DFT results

compound  method  remark  result
Al on Nb(100) in pseudomorphic registry  r²SCAN+rVV10  this method missed its lab check on wetting  energy per atom to add monolayer 1 from the unstrained bulk metal (negative if it wets) -1.29 eV; energy per atom to add monolayer 2 from the unstrained bulk metal 0.27 eV; energy per atom to add monolayer 3 from the unstrained bulk metal -0.13 eV; change in surface energy from the first monolayer, against the bulk metal -1.91 J/m²; binding energy per atom of the first monolayer against free atoms (positive if bound) 5.03 eV; energy per atom to bury the first monolayer under the substrate's top layer 1.21 eV
pseudomorphic Zn on Ru(0001)  r²SCAN+rVV10  this method missed its lab check on wetting  energy per atom to add monolayer 1 from the unstrained bulk metal (negative if it wets) -0.83 eV; energy per atom to add monolayer 2 from the unstrained bulk metal -0.14 eV; energy per atom to add monolayer 3 from the unstrained bulk metal -0.06 eV; change in surface energy from the first monolayer, against the bulk metal -2.11 J/m²; binding energy per atom of the first monolayer against free atoms (positive if bound) 2.51 eV; energy per atom to bury the first monolayer under the substrate's top layer 0.92 eV
Re on Ir(110) in pseudomorphic registry  rev-vdW-DF2  the same calculation in r2SCAN+rVV10 missed its lab check on wetting  energy per atom to add monolayer 1 from the unstrained bulk metal (negative if it wets) 0.07 eV; energy per atom to add monolayer 2 from the unstrained bulk metal 0.13 eV; energy per atom to add monolayer 3 from the unstrained bulk metal -0.14 eV; change in surface energy from the first monolayer, against the bulk metal 0.11 J/m²; binding energy per atom of the first monolayer against free atoms (positive if bound) 8.01 eV; energy per atom to bury the first monolayer under the substrate's top layer -0.58 eV
pseudomorphic Ti on bare TiN(100)  rev-vdW-DF2  the same calculation in r2SCAN+rVV10 missed its lab check on wetting  energy per atom to add monolayer 1 from the unstrained bulk metal (negative if it wets) 0.15 eV; energy per atom to add monolayer 2 from the unstrained bulk metal -0.22 eV; energy per atom to add monolayer 3 from the unstrained bulk metal 0.10 eV; change in surface energy from the first monolayer, against the bulk metal 0.27 J/m²; binding energy per atom of the first monolayer against free atoms (positive if bound) 5.23 eV
Os on Ni(111) in pseudomorphic registry  r²SCAN+rVV10  this method missed its lab check on wetting; the program warned about an electronic state  energy per atom to add monolayer 1 from the unstrained bulk metal (negative if it wets) 1.15 eV; energy per atom to add monolayer 2 from the unstrained bulk metal 1.28 eV; energy per atom to add monolayer 3 from the unstrained bulk metal 1.31 eV; change in surface energy from the first monolayer, against the bulk metal 3.56 J/m²; binding energy per atom of the first monolayer against free atoms (positive if bound) 7.41 eV; energy per atom to bury the first monolayer under the substrate's top layer 0.11 eV
Al on Au(111) in pseudomorphic registry  r²SCAN+rVV10  this method missed its lab check on wetting  energy per atom to add monolayer 1 from the unstrained bulk metal (negative if it wets) -0.29 eV; energy per atom to add monolayer 2 from the unstrained bulk metal -0.09 eV; energy per atom to add monolayer 3 from the unstrained bulk metal 0.05 eV; change in surface energy from the first monolayer, against the bulk metal -0.65 J/m²; binding energy per atom of the first monolayer against free atoms (positive if bound) 4.03 eV; energy per atom to bury the first monolayer under the substrate's top layer -0.26 eV
pseudomorphic Au on Ag(110)  rev-vdW-DF2  the same calculation in r2SCAN+rVV10 missed its lab check on wetting  energy per atom to add monolayer 1 from the unstrained bulk metal (negative if it wets) -0.09 eV; energy per atom to add monolayer 2 from the unstrained bulk metal 0.01 eV; energy per atom to add monolayer 3 from the unstrained bulk metal 0.03 eV; change in surface energy from the first monolayer, against the bulk metal -0.12 J/m²; binding energy per atom of the first monolayer against free atoms (positive if bound) 3.46 eV; energy per atom to bury the first monolayer under the substrate's top layer -0.07 eV
pseudomorphic Os on Pd(111)  RPBE  the same calculation in r2SCAN+rVV10 missed its lab check on wetting; the slab's magnetism may be an artefact  energy per atom to add monolayer 1 from the unstrained bulk metal (negative if it wets) 1.17 eV; energy per atom to add monolayer 2 from the unstrained bulk metal -0.31 eV; change in surface energy from the first monolayer, against the bulk metal 2.74 J/m²; binding energy per atom of the first monolayer against free atoms (positive if bound) 6.42 eV; energy per atom to bury the first monolayer under the substrate's top layer -0.67 eV
pseudomorphic Pd on Al(111)  PBEsol  the same calculation in r2SCAN+rVV10 missed its lab check on wetting  energy per atom to add monolayer 1 from the unstrained bulk metal (negative if it wets) -0.77 eV; energy per atom to add monolayer 2 from the unstrained bulk metal 0.14 eV; energy per atom to add monolayer 3 from the unstrained bulk metal 0.11 eV; change in surface energy from the first monolayer, against the bulk metal -1.76 J/m²; binding energy per atom of the first monolayer against free atoms (positive if bound) 5.21 eV; energy per atom to bury the first monolayer under the substrate's top layer -0.61 eV
Pt on Au(111) in pseudomorphic registry  PBEsol  the same calculation in r2SCAN+rVV10 missed its lab check on wetting  energy per atom to add monolayer 1 from the unstrained bulk metal (negative if it wets) 0.46 eV; energy per atom to add monolayer 2 from the unstrained bulk metal 0.23 eV; energy per atom to add monolayer 3 from the unstrained bulk metal 0.01 eV; change in surface energy from the first monolayer, against the bulk metal 1.03 J/m²; energy per atom to bury the first monolayer under the substrate's top layer -0.31 eV
Fe on Ir(111) in pseudomorphic registry  rev-vdW-DF2  the same calculation in r2SCAN+rVV10 missed its lab check on wetting  energy per atom to add monolayer 1 from the unstrained bulk metal (negative if it wets) 0.11 eV; change in surface energy from the first monolayer, against the bulk metal 0.26 J/m²; binding energy per atom of the first monolayer against free atoms (positive if bound) 4.93 eV; energy per atom to bury the first monolayer under the substrate's top layer -0.38 eV
pseudomorphic silver on the bare (100) face of cubic-phase TaN  rev-vdW-DF2  the same calculation in r2SCAN+rVV10 missed its lab check on wetting; depends on the slab's thickness, as the crystal is unstable; a soft, vacancy-free slab, unlike the real crystal; the slab's layers can slide, which moves energies by 0.2 eV  energy per atom to add monolayer 1 from the unstrained bulk metal (negative if it wets) 0.38 eV; energy per atom to add monolayer 2 from the unstrained bulk metal 0.05 eV; change in surface energy from the first monolayer, against the bulk metal 0.63 J/m²; binding energy per atom of the first monolayer against free atoms (positive if bound) 2.39 eV
pseudomorphic Nb on Ir(111)  r²SCAN+rVV10  this method missed its lab check on wetting  energy per atom to add monolayer 1 from the unstrained bulk metal (negative if it wets) -0.19 eV; energy per atom to add monolayer 2 from the unstrained bulk metal 0.22 eV; energy per atom to add monolayer 3 from the unstrained bulk metal 0.40 eV; change in surface energy from the first monolayer, against the bulk metal -0.48 J/m²; binding energy per atom of the first monolayer against free atoms (positive if bound) 6.95 eV; energy per atom to bury the first monolayer under the substrate's top layer -0.86 eV